{"compound": "CaP3", "space_group": "C2/m", "method": "DFT-PBEsol", "formation enthalpy [eV atom⁻¹]": -0.68}
{"compound": "CsCl-type MgAu", "method": "r2SCAN+D4", "remark": "doubtful: it includes the strain energy of another functional's geometry", "formation enthalpy [eV atom⁻¹]": -0.61}
{"compound": "InAlAsSb", "space_group": "R3m", "system": "v_In[0] defect, 28-atom cell", "method": "DFT-PBEsol", "remark": "doubtful: the moment doesn't fit the electron count, so bands are partly filled on this k-mesh", "calculated largest eigenvalue gap in the neighborhood of the Fermi level [eV]": 0.289, "calculated energy gap between occupied and unoccupied states [eV]": 0.000}
{"compound": "Si5C2Ge3", "space_group": "Cm", "system": "(010) surface, 3.5 Å film", "method": "DFT-PBEsol", "mean distance to the closest neighbouring atom [Å]": 2.027, "distance between the top and bottom atomic planes of the slab [Å]": 3.489, "shortest interatomic contact [Å]": 1.799}
{"compound": "Al3AsP2O12", "space_group": "C2", "method": "revPBE+D3(BJ)", "me* [mₑ]": 0.99}
{"compound": "TiIrO4", "space_group": "Cmmm", "system": "(100) surface, 9.6 Å film", "method": "DFT-PBE", "E_vac − EF [eV]": 5.85}
{"compound": "TiAl2", "space_group": "Cmmm", "method": "DFT-PBEsol", "formation enthalpy [eV atom⁻¹]": -0.44}
{"compound": "alpha-MoCl3", "system": "ultrathin sheet, 1 layer", "method": "HSE06@PBE", "remark": "doubtful: the step to a band edge, which was taken from another method's bands, may not hold here", "calculated band-gap energy [eV]": 1.65}